Computed values

r2SCAN meta-GGA gives a Rb₂Ag₅Au₅(110) slab in Pmmm a surface energy of 0.7 J/m2.

r2SCAN meta-GGA gives a RbNi₂P₂(001) slab in I4/mmm (nonmagnetic calculation) a surface energy of 0.4 J/m2.

r2SCAN meta-GGA predicts that a ZnSc₈Hf₄Zr₂N₁₅(310) slab in I4/m has a surface energy of 1.5 J/m2.

r2SCAN meta-GGA gives a Sc₅SiSe₄(001) slab in I4/m a surface energy of 0.6 J/m2.